With MS1, we obtain for MnScCsBr6 (P312, #149) (remark: doubtful: it includes the strain energy of another functional's geometry) a formation energy of -1.68 eV per atom. Calculations on B4P2AsSb (P3m1, #156) with DFT-HSE06 (remark: doubtful: it includes the strain energy of another functional's geometry) yield a formation energy of -0.06 eV per atom. With SOGGA, we obtain for Sn2CdMgCs4 (C2/m, #12) a formation energy of -0.17 eV per atom. Calculations on OsRbCsO4 (I-4, #82) with DFT-r2SCAN yield a formation energy of -1.46 eV per atom. With DFT-PBEsol, we obtain for Au5FCl4 (I4/mmm, #139) a formation energy of 0.08 eV per atom. Calculations on NbNi2Al (P4/mmm) with DFT-r2SCAN yield a formation energy of -0.45 eV per atom. Calculations on Cu2AgRu3 (P3m1, #156) with DFT-PBEsol yield a formation energy of 0.29 eV per atom. With DFT-PBEsol, we obtain for ZnHgBe2SeTe3 (Pmm2, #25) a formation energy of -0.33 eV per atom.